Simulation summary

crystal; space group; case; theory; remark; result
KGdSeS; P2/m; -; DFT-HSE06; -; net magnetic moment μ 1.75 Bohr magnetons per atom
Ta2Pd; I4/mcm, No. 140; -; DFT-PBEsol; -; heat of formation -0.11 eV per atom
MoWN4; P-6m2, No. 187; 1/1 SL; PET-OMAD-S (machine-learned potential); -; compression modulus 341 GPa
TaNbGa; I4mm, No. 107; -; OFR2; -; "reflectivity at 589 nm 52.10 %; refractive index n (λ = 589 nm) 3.553; 589 nm extinction coefficient 2.990; refractive index n (λ = 193 nm) 1.791; 193 nm extinction coefficient 2.949"
PbSnSe2; -; isolated sheet; HSE06+BSE; -; "exciton binding energy (lowest direct state) 0.404 eV; energy of the lowest optically active exciton 1.138 eV"
RbScSe2; R3m; -; WC; doubtful: it includes the strain energy of another functional's geometry; heat of formation -1.60 eV per atom
PuIr3B2; P6/mmm, No. 191; -; PET-OMat-S (machine-learned potential); -; heat of formation -0.56 eV per atom
TiCl2Br2; P2/c, No. 13; -; HSE06+D3; doubtful: two programs disagree under rev-vdW-DF2; b lattice parameter 7.922 Å
Mg2CoRhGa3; Cm, No. 8; 1/1 SL; PET-OMat-S (machine-learned potential); -; θD^el 322.5 K
Hf3Al; Pmmn; -; DFT-r2SCAN; -; volume 20.4 A^3/atom
D022 VNi3; I4/mmm, No. 139; -; DFT-r2SCAN; -; mean density of states in a window of roughly ±0.4 eV centred on EF 0.758 states/eV per atom
Fe2CoPt; I4/mmm, No. 139; -; BEEF-vdW; -; "mean density of states in a window of roughly ±0.4 eV centred on EF 1.028 states/eV per atom; spin polarisation of the electronic states near the Fermi level -59.94 %; largest atomic spin magnetic moment 2.785 μ_B"